According to SevenNet-l3i5 (machine-learned potential), the Au_Ag defect in tetragonal AGS (substitution level 1/8) has a substitutional energy of 0.81 eV.
At the vdW-DF-cx level, Ag substituting for Li in LiLa2FeO6 (space group R-3) (1 in 4) (remark: not the ground state; doubtful: it includes the strain energy of another functional's geometry) shows a substitutional energy of 4.77 eV.
At the r²SCAN level, Ga substituting for B (site 1 of 2) in InAl3B2As6 (space group P1) (1 in 8) shows a substitutional energy of -2.39 eV.
At the r²SCAN level, In substituting for V in tetragonal zircon BiVO4 (space group I41/amd) (1 in 6) (remark: doubtful: it includes the strain energy of another functional's geometry) shows a substitutional energy of 7.86 eV.
According to HSE, the Ga_Zn defect (site 2 of 3) in ordered Mg₀.₃₇₅Cd₀.₂₅Zn₀.₃₇₅Se (space group Pm) (substitution level 1/6) (remark: doubtful: it includes the strain energy of another functional's geometry) has a substitutional energy of 1.39 eV.
According to r2SCAN+D3(BJ), Bi substituting for Se (site 3 of 3) in Hf2SnSSe5 (space group Cm) (1 in 30) (remark: doubtful) has a substitutional energy of 2.02 eV.
At the PET-OMat-S (machine-learned potential) level, the Hf_Zr defect (14-fold site) in Pt₅Zr₃ (space group P4/mmm) (substitution level 1/12) shows a substitutional energy of -0.14 eV.
According to r²SCAN, the Sb_Sn defect in SnGaBaH (space group P3m1) (substitution level 1/9) (remark: doubtful) has a substitutional energy of -0.15 eV.